DFT results

| Formula | Symmetry | System | Functional | Density of electronic states g(E) within roughly 0.2 eV on either side of the Fermi level [states/eV per atom] | Fermi velocity averaged over the Fermi surface [10⁵ m/s] | Uniaxial stress (tension positive) [GPa] |
|---|---|---|---|---|---|---|
| WMo3 intermetallic | No. 65 | -4.5% uniaxial strain along [010] | DFT (r2SCAN) | 0.565 | 7.583 | -14.35 |